Relaxed structures from a DFT study of Be on Si's site next to N on C's site in SiC (P63mc); 4H polytype, on the hexagonal site of C and the hexagonal site of Si

They can include metastable forms, forms that only their symmetry keeps from distorting, and reference structures, such as a clean host or a free molecule. Many lattices were held, and may come from another functional. Learned potentials proposed many of the starting structures, and made any amorphous part.

A supercell with the defect (1 Be, 79 C, 1 N and 79 Si atoms, net moment 1 μB), relaxed in HSE06:
160
Lattice="-6.1558 10.6622 0 7.6948 -2.6655 -10.0772 -12.3116 -5.3311 0" pbc="T T T"
Si -0.006 -5.335 -10.073
Si -10.767 2.664 -10.076
Si 0.007 5.328 -10.075
C -6.155 -5.333 -8.189
C -3.078 -5.331 -8.188
C -7.695 -2.665 -8.189
C -4.617 -2.667 -8.188
C -1.539 -2.666 -8.188
C 1.539 -2.669 -8.19
C 4.618 -2.669 -8.189
C -9.232 0.001 -8.188
C -6.154 0.003 -8.191
C -3.076 0 -8.19
C -0.001 0 -8.19
C 3.079 -0.001 -8.189
C -10.77 2.668 -8.186
C -7.692 2.668 -8.187
C -4.609 2.67 -8.197
C -1.547 2.669 -8.198
C 1.537 2.666 -8.19
C -6.157 5.331 -8.185
C -3.078 5.319 -8.203
C 0.002 5.332 -8.186
Si -6.158 -3.558 -7.557
Si -3.078 -3.558 -7.556
Si -0.002 -3.555 -7.556
Si -7.694 -0.888 -7.56
Si -4.617 -0.889 -7.564
Si -1.539 -0.891 -7.558
Si 1.54 -0.889 -7.559
Si 4.619 -0.889 -7.552
Si -9.233 1.779 -7.556
Si -6.155 1.778 -7.561
Si -3.079 1.773 -7.556
Si -0.001 1.777 -7.563
Si 3.077 1.776 -7.559
Si -4.62 4.443 -7.555
Si -1.537 4.443 -7.556
Si 1.541 4.443 -7.557
Si -3.077 7.105 -7.563
Si 0.003 7.109 -7.555
Si -4.617 -6.217 -7.548
Si -7.699 4.445 -7.549
C -7.691 -6.216 -5.659
C -9.236 -3.554 -5.664
C -6.16 -3.556 -5.664
C -3.077 -3.556 -5.663
C -10.774 -0.888 -5.663
C -7.697 -0.888 -5.664
C -4.618 -0.884 -5.67
C -1.539 -0.889 -5.663
C 1.539 -0.889 -5.664
C -12.312 1.778 -5.662
C -9.235 1.778 -5.661
C -6.156 1.779 -5.664
C -3.079 1.776 -5.662
C -0.004 1.778 -5.667
C -10.774 4.446 -5.656
C -7.701 4.447 -5.657
C -4.618 4.442 -5.661
C -1.54 4.442 -5.663
C -6.157 7.108 -5.662
C -3.077 7.105 -5.667
Si -4.618 -2.676 -5.056
Si -9.229 -5.331 -5.037
Si -6.145 -5.325 -4.997
Si -7.695 -2.666 -5.041
Si -1.54 -2.667 -5.039
Si -12.311 0.003 -5.039
Si -9.235 0.003 -5.04
Si -6.157 -0.001 -5.044
Si -3.078 -0.003 -5.04
Si 0.001 0 -5.041
Si -13.848 2.671 -5.038
Si -10.773 2.673 -5.037
Si -7.698 2.672 -5.039
Si -4.617 2.666 -5.038
Si -1.539 2.666 -5.039
Si 1.539 2.666 -5.041
Si -9.246 5.338 -5
Si -6.161 5.331 -5.035
Si -3.078 5.332 -5.038
Si -4.616 7.996 -5.041
C -10.776 -2.666 -3.151
C -7.705 -2.668 -3.151
C -4.615 -2.547 -3.196
C -6.157 0.002 -3.151
C 0.002 0 -3.15
C -7.685 7.994 -3.15
C -4.612 7.997 -3.15
C -9.235 -5.326 -3.146
C -12.312 0.001 -3.149
C -9.238 0.001 -3.149
C -3.075 0.001 -3.149
C -13.847 2.667 -3.147
C -10.774 2.671 -3.148
C -7.696 2.668 -3.148
C -4.616 2.663 -3.148
C -1.539 2.665 -3.15
C -12.307 5.349 -3.129
C -6.152 5.334 -3.145
C -3.075 5.331 -3.148
C -9.237 5.353 -3.131
Si -7.67 -4.452 -2.527
Si -10.768 -4.442 -2.521
Si -12.311 -1.776 -2.52
Si -9.238 -1.778 -2.522
Si -6.175 -1.795 -2.516
Si -3.058 -1.79 -2.518
Si -13.847 0.894 -2.521
Si -10.774 0.896 -2.522
Si -7.704 0.891 -2.518
Si -4.615 0.885 -2.519
Si -1.533 0.888 -2.52
Si -15.384 3.559 -2.523
Si -12.305 3.586 -2.531
Si -9.244 3.583 -2.527
Si -6.156 3.558 -2.521
Si -3.077 3.555 -2.52
Si -7.715 6.211 -2.526
Si -4.616 6.221 -2.521
Si -6.15 8.884 -2.522
Be -10.779 6.031 -2.445
C -10.764 -4.442 -0.623
C -12.312 -1.779 -0.624
C -9.233 -1.778 -0.623
C -6.15 -1.803 -0.624
C -13.847 0.895 -0.624
C -10.772 0.889 -0.624
C -7.695 0.886 -0.623
C -4.615 0.883 -0.624
C -1.539 0.879 -0.623
C -15.385 3.557 -0.624
C -12.295 3.573 -0.625
C -9.246 3.57 -0.625
C -6.157 3.554 -0.624
C -3.077 3.554 -0.623
C -13.827 6.224 -0.622
N -10.772 6.21 -0.569
C -7.714 6.222 -0.622
C -4.622 6.221 -0.624
C -9.239 8.857 -0.624
C -6.153 8.885 -0.623
Si -10.774 -2.667 0.001
Si -12.313 -0.002 -0.001
Si -9.236 -0.002 0
Si -6.153 -0.008 -0.002
Si -3.081 -0.011 0
Si -16.925 2.666 -0.002
Si -13.845 2.674 -0.004
Si -10.773 2.664 -0.002
Si -7.698 2.67 -0.003
Si -4.617 2.664 -0.001
Si -1.541 2.661 0
Si -15.38 5.331 0
Si -12.301 5.337 -0.004
Si -9.244 5.336 -0.005
Si -6.164 5.33 -0.002
Si -3.079 5.333 -0.002
Si -10.772 7.971 -0.011
